Computed values

When Be on Si's site in zinc-blende GeSi (space group F-43m) (ordered model, charge -2) is calculated with PBEsol, the on-site force constant of Be (in any direction) is 8.9 eV/Å².
We ran r²SCAN on the point defect Be$_{\mathrm{Zn}}$ in rhombohedral indium gallium zinc oxide (ZnInGaO$_{4}$) (space group R3m, #160) (ordered model, neutral) and found that its on-site force constant of Be (softest direction) is 9.1 eV/Å², its on-site force constant of Be (intermediate direction) is 9.1 eV/Å² and its on-site force constant of Be (stiffest direction) is 10.2 eV/Å².
We ran PBEsol on the point defect Be$_{\mathrm{C}}$ in 3C-silicon carbide (space group F-43m, #216) (neutral, 2 unpaired electrons) (remark: from a small supercell, whose images affect the defect strongly) and found that its on-site force constant of Be (softest direction) is 12.0 eV/Å², its on-site force constant of Be (intermediate direction) is 12.3 eV/Å² and its on-site force constant of Be (stiffest direction) is 19.1 eV/Å².
We ran HSE06 on the point defect Be$_{\mathrm{In}}$ in cubic indium phosphide (space group F-43m, #216) (charge -1) and found that its on-site force constant of Be (in any direction) is 6.0 eV/Å².
When the point defect Be$_{\mathrm{B}}$ in c-boron phosphide (charge -1) is calculated with PBEsol, the on-site force constant of Be (in any direction) is 16.1 eV/Å².
When the point defect Be$_{\mathrm{Al}}$ in corundum (alumina) (charge +3, Be relaxed off the site) is calculated with PBEsol, the on-site force constant of Be (softest direction) is 12.1 eV/Å², the on-site force constant of Be (intermediate direction) is 15.2 eV/Å² and the on-site force constant of Be (stiffest direction) is 25.6 eV/Å².